Sb substituting for Te in WMo2S5Te (space group P3m1) (1 in 7) was studied in DFT (r2SCAN) (remark: doubtful: the moment doesn't fit the electron count, so bands are partly filled on this k-mesh), where its total spin magnetic moment of the cell equals 0.770 μ_B and its max. atomic spin moment ms equals 0.098 μ_B.
Sb substituting for S (Sb_S) (site 3 of 3) in MgLa3AlS7 (space group P6_3) (1-in-14 replacement) was studied in DFT (PBEsol) (remark: doubtful), where its total spin magnetic moment of the cell equals 0.500 μ_B and its max. atomic spin moment ms equals 0.133 μ_B.
Within DFT (PBEsol), Mn substituting for Ga (Mn_Ga) (next to 3 N and 1 P) in Ga3N2P (space group R3) (1-in-24 replacement) is found to have a total spin magnetic moment of the cell of 4 μ_B and a max. atomic spin moment ms of 3.417 μ_B.
Within vdW-DF-C09, Cu substituting for Cr in BaCrS2 (space group P4/nmm) (1 in 8) is found to have a total spin magnetic moment of the cell of 3.031 μ_B and a max. atomic spin moment ms of 3.516 μ_B.
I substituting for Te (I_Te) (site 1 of 3) in Ta2Mo2Se5Te3 (space group P3m1) (1-in-9 replacement) was studied in rVV10 (remark: doubtful), where its total spin magnetic moment of the cell equals 0.000 μ_B.
Au substituting for Cu in GeCu2O4 (space group C2/c) (1 in 8) was studied in PBEsol+U (remark: doubtful), where its total spin magnetic moment of the cell equals 0.348 μ_B and its max. atomic spin moment ms equals 0.643 μ_B.
Pd substituting for Si in SiO2 (space group P6322) (1 in 12) was studied in DFT (PBEsol), where its total spin magnetic moment of the cell equals 2 μ_B and its max. atomic spin moment ms equals 0.886 μ_B.
Cd substituting for In (Cd_In) in H2InAsO5 (space group P-1) (1-in-4 replacement) was studied in DFT (r2SCAN), where its total spin magnetic moment of the cell equals 1 μ_B and its max. atomic spin moment ms equals 0.449 μ_B.
Within r²SCAN+rVV10, H substituting for O (H_O) (site 1 of 4) in Sr3Sn2O7 (space group Cmcm) (1-in-28 replacement) is found to have a total spin magnetic moment of the cell of 1 μ_B and a max. atomic spin moment ms of 0.099 μ_B.
Within r²SCAN0, Ni substituting for Cd (Ni_Cd) in hexagonal CdS (1-in-18 replacement) is found to have a total spin magnetic moment of the cell of 2 μ_B and a max. atomic spin moment ms of 1.696 μ_B.
Bi substituting for Te (Bi_Te) (next to 2 Cd and 2 Mg) in Mg3CdTe4 (space group P-4m2) (1-in-16 replacement) was studied in AM05 (remark: doubtful), where its total spin magnetic moment of the cell equals 0.334 μ_B and its max. atomic spin moment ms equals 0.100 μ_B.
Within r²SCAN+rVV10, Ir substituting for Ni (Ir_Ni) in wolframite-type NiMoO4 (1-in-4 replacement) (remark: not the ground state) is found to have a total spin magnetic moment of the cell of 5 μ_B and a max. atomic spin moment ms of 1.610 μ_B.
Within TM, Mn substituting for Zn (Mn_Zn) in zinc blende ZnS (1-in-16 replacement) is found to have a total spin magnetic moment of the cell of 5 μ_B and a max. atomic spin moment ms of 4.281 μ_B.
Neutral Fe on the Zn site (Fe_Zn) in ZnFePO5 (space group P-1) (32-atom host supercell) was studied in TASK, where its total spin magnetic moment of the cell equals 4 μ_B and its max. atomic spin moment ms equals 4.225 μ_B.
Neutral interstitial Cu (Cu_i) in Rb2CuF5 (space group P4/mmm) (32-atom host supercell) was studied in vdW-DF-cx, where its total spin magnetic moment of the cell equals 0.988 μ_B and its max. atomic spin moment ms equals 0.828 μ_B.
Within DFT (PBEsol), neutral Bi on the S site (Bi_S) (site 2 of 3) in a sheet of Bi5SbS3Te6 (30-atom host supercell) (remark: doubtful) is found to have a total spin magnetic moment of the cell of 0.310 μ_B and a max. atomic spin moment ms of 0.059 μ_B.